Computed values

Calculations on Pt_Al in sapphire (Al2O3) (charge +2, spin 1/2, about C1 symmetry, nucleus: O with 3 Al at 1.91 to 2.10 Å and 1 Pt at 1.96 Å, 1.96 Å from the atom with the most spin) with PBEsol on HSE06 geometries yield a ¹⁷O hyperfine coupling (Axx + Ayy + Azz)/3 of -1.65 MHz, a ¹⁷O anisotropic hfi parameter (A∥ − a)/2 of -5.31 MHz, an oxygen-17 quadrupole coupling constant (QCC) of -5.92 MHz and an atomic spin population (Voronoi partitioning) of 0.030 electrons. With DD-PBE0 on HSE06 geometries, we obtain for Rh_Ti in rutile TiO2 (charge +2, spin 3/2, about C2 symmetry, nucleus: O with 1 Rh at 1.95 Å and 2 Ti at 1.96 to 1.99 Å, 1.95 Å from the atom with the most spin, mean of 2 alike) (remark: the ground state is unsure) a ¹⁷O hyperfine coupling (Axx + Ayy + Azz)/3 of -1.97 MHz, a ¹⁷O anisotropic hfi parameter (A∥ − a)/2 of 3.84 MHz, an oxygen-17 quadrupole coupling constant (QCC) of -4.00 MHz and an atomic spin population (Voronoi partitioning) of 0.123 electrons.